According to PBEsol, Co3V2 [I4/mmm, no. 139] (remark: without LO-TO splitting) has a maximum zone-center phonon frequency (no LO-TO splitting) of 304 cm-1. According to PBEsol, ordered Al2Zr0.5Ti0.5O5 [Amm2, no. 38] (remark: without LO-TO splitting) has a maximum zone-center phonon frequency (no LO-TO splitting) of 853 cm-1. According to BEEF-vdW, Hg4SSeTe2 [I-42m] (-1.2% uniaxial strain along [110]) (remark: without LO-TO splitting) has a maximum zone-center phonon frequency (no LO-TO splitting) of 204 cm-1. At the LDA level, Ge2O6Ti [P-31m, no. 162] (remark: without LO-TO splitting) shows a maximum zone-center phonon frequency (no LO-TO splitting) of 763 cm-1. At the HSE06 level, Y3SiC [Pm-3m] (remark: without LO-TO splitting) shows a maximum zone-center phonon frequency (no LO-TO splitting) of 452 cm-1. According to PBEsol, ordered In0.75Al0.25P [P3m1, no. 156] (remark: without LO-TO splitting) has a maximum zone-center phonon frequency (no LO-TO splitting) of 423 cm-1. At the PBEsol level, As2BaIrRu [I-4m2, no. 119] (remark: without LO-TO splitting) shows a maximum zone-center phonon frequency (no LO-TO splitting) of 264 cm-1. At the HSE06 level, SiVW [I4mm, no. 107] (remark: doubtful: differences from other cells or methods may come from unequal k-meshes, smearings or other settings; without LO-TO splitting) shows a maximum zone-center phonon frequency (no LO-TO splitting) of 369 cm-1. According to HSE06, Al3GaSb2Bi2 [Fmm2] (-3% uniaxial strain along [010], other dimensions held) (remark: without LO-TO splitting) has a maximum zone-center phonon frequency (no LO-TO splitting) of 335 cm-1. At the r2SCAN level, RbKGaF5 [Pmmm] (remark: without LO-TO splitting) shows a maximum zone-center phonon frequency (no LO-TO splitting) of 523 cm-1. According to r2SCAN, Ta2Al3In [Fmmm] (remark: without LO-TO splitting) has a maximum zone-center phonon frequency (no LO-TO splitting) of 353 cm-1. At the PBE0 level, Ag2Cl6MgSn [R3, no. 146] (remark: without LO-TO splitting) shows a maximum zone-center phonon frequency (no LO-TO splitting) of 245 cm-1.